amorphous phase of In-Ga-Zn-O with 1:3:2 cation stoichiometry, 11 O atoms (those within 4 Å of the defect) at an O vacancy (charge 0; the missing O was bonded to 1 Ga and 3 Zn; nearest metals Zn at 1.2 Å, Ga at 1.4 Å, Zn at 3.0 Å, Zn at 3.2 Å and Ga at 3.2 Å)
functional: r2SCAN meta-GGA
remark: not checked against measurements; a learned potential made the glass; includes a lasting rearrangement of the glass
mean O 1s binding energy shift in the initial-state approximation, relative to the same atoms without the defect: -0.05 eV

amorphous InGaZnO4 with a low mass density of 5.24 g cm⁻³, 12 non-hydroxyl O atoms (those within 4 Å of the defect) at interstitial H (charge +1; as a hydroxyl; nearest metals Zn at 2.4 Å, Zn at 2.4 Å, Zn at 2.7 Å, In at 2.8 Å and Ga at 2.9 Å)
functional: r2SCAN meta-GGA
remark: not checked against measurements; a learned potential made the glass; includes a lasting rearrangement of the glass; without the cell's charged background, about 0.2 eV higher per unit of positive charge
mean O 1s binding energy shift in the initial-state approximation, relative to the same atoms without the defect: 0.06 eV

amorphous gallium-zinc oxide (1:5 Ga:Zn), 15 O atoms (those within 4 Å of the defect) at an O vacancy with one H 2.4 Å away (charge -1; as H on metal; the missing O was bonded to 4 Zn; the metals nearest to the vacant site are Zn at 1.6 Å, Zn at 1.6 Å, Zn at 1.8 Å, Zn at 2.3 Å and Zn at 3.2 Å)
functional: r2SCAN meta-GGA
remark: not checked against measurements; a learned potential made the glass; the structure isn't a minimum in HSE06; it may ionize in a larger cell; metals trap two of the electrons, and in HSE06 such forms are almost never as stable as charge +1; without the cell's charged background, about 0.2 eV higher per unit of positive charge
mean O 1s binding energy shift in the initial-state approximation, relative to the same atoms without the defect: -0.10 eV

amorphous gallium-zinc oxide (1:1 Ga:Zn), 15 O atoms (those within 4 Å of the defect) at an O vacancy holding one H (charge +1; as H on metal; the missing O was bonded to 1 Ga and 3 Zn; nearest metals Zn at 2.0 Å, Zn at 2.0 Å, Ga at 2.1 Å, Zn at 2.1 Å and Ga at 3.2 Å)
functional: r2SCAN meta-GGA
remark: not checked against measurements; a learned potential made the glass; without the cell's charged background, about 0.2 eV higher per unit of positive charge
mean O 1s binding energy shift in the initial-state approximation, relative to the same atoms without the defect: 0.06 eV

amorphous phase of In-Ga-Zn-O with 1:4:1 cation stoichiometry, 12 O atoms (those within 4 Å of the defect) at interstitial H (charge -1; as H on metal; nearest metals Ga at 1.5 Å, Ga at 2.6 Å, Ga at 2.6 Å, In at 2.9 Å and Zn at 3.2 Å)
functional: r2SCAN meta-GGA
remark: not checked against measurements; a learned potential made the glass; usually not the lowest form at this charge; includes a lasting rearrangement of the glass; without the cell's charged background, about 0.2 eV higher per unit of positive charge
mean O 1s binding energy shift in the initial-state approximation, relative to the same atoms without the defect: -0.03 eV

amorphous phase of In-Ga-Zn-O with 3:2:1 cation stoichiometry, 11 O atoms (those within 4 Å of the defect) at an O vacancy holding one H (charge -1; as H on metal; the missing O was bonded to 2 In and 1 Ga; nearest metals Ga at 1.9 Å, In at 2.3 Å, In at 2.3 Å, In at 3.3 Å and In at 3.5 Å)
functional: r2SCAN meta-GGA
remark: not checked against measurements; a learned potential made the glass; it may ionize in a larger cell; metals trap two of the electrons, and in HSE06 such forms are almost never as stable as charge +1; without the cell's charged background, about 0.2 eV higher per unit of positive charge
mean O 1s binding energy shift in the initial-state approximation, relative to the same atoms without the defect: 0.02 eV

amorphous In-Ga oxide (In:Ga = 1:1), 13 O atoms (those within 4 Å of the defect) at an O vacancy (charge +2; the missing O was bonded to 1 In and 2 Ga; nearest metals Ga at 1.8 Å, In at 1.9 Å, Ga at 2.9 Å, Ga at 3.2 Å and In at 3.7 Å)
functional: r2SCAN meta-GGA
remark: not checked against measurements; a learned potential made the glass; without the cell's charged background, about 0.2 eV higher per unit of positive charge
mean O 1s binding energy shift in the initial-state approximation, relative to the same atoms without the defect: 0.07 eV

amorphous In-Zn oxide (In:Zn = 1:2), 13 O atoms (those within 4 Å of the defect) at an O vacancy (charge +2; the missing O was bonded to 2 In and 2 Zn; nearest metals Zn at 2.2 Å, In at 2.5 Å, In at 2.6 Å, Zn at 2.7 Å and Zn at 3.1 Å)
functional: r2SCAN meta-GGA
remark: not checked against measurements; a learned potential made the glass; without the cell's charged background, about 0.2 eV higher per unit of positive charge
mean O 1s binding energy shift in the initial-state approximation, relative to the same atoms without the defect: 0.34 eV

amorphous gallium-zinc oxide (2:1 Ga:Zn), 12 O atoms (those within 4 Å of the defect) at an O vacancy holding one H (charge +1; as H on metal; the missing O was bonded to 2 Ga and 1 Zn; nearest metals Ga at 1.8 Å, Zn at 2.1 Å, Ga at 2.7 Å, Ga at 3.6 Å and Ga at 3.6 Å)
functional: r2SCAN meta-GGA
remark: not checked against measurements; a learned potential made the glass; without the cell's charged background, about 0.2 eV higher per unit of positive charge
mean O 1s binding energy shift in the initial-state approximation, relative to the same atoms without the defect: 0.21 eV